First-principles data

PBE gives Si substituting for C (site 1 of 2) in Zr3C2 [R3m] (7.14% Si) (remark: doubtful: the average over energy may be far from the value at the Fermi level itself, and can even change the other way) a density of electronic states g(E) within roughly 0.4 eV on either side of the Fermi level of 0.471 states/eV per atom.